Calculations on SnGe4Si (C2) with GGA-PBEsol (remark: doubtful) yield a directional harmonic mean hole mass ⟨1/m_h*⟩⁻¹ of 0.252 m_0.
With GGA-PBEsol, we obtain for MnFeTe2 (P-3m1) (remark: doubtful) a DOS near E_F (about ±0.2 eV) of 0.575 states/eV per atom and an electron spin polarization in an energy window around E_F of 7.90 %.
Calculations on LuCuNBr (P3m1) with GGA-PBEsol yield a ρ of 7.795 g/cm3, a mean nearest-neighbour distance of 2.120 Å, an a-axis lattice constant of 3.615 Å, a cell parameter along the c axis of 6.257 Å and a Br-site bond length averaged over the 3 nearest neighbours of 2.631 Å.
With PET-MAD-S 1.6 (machine-learned potential), we obtain for SbGaP2 (P3m1) (remark: doubtful: it relaxed to a cell whose proportions differ from the given one's by over 8%) an E_f of 0.0 eV atom⁻¹.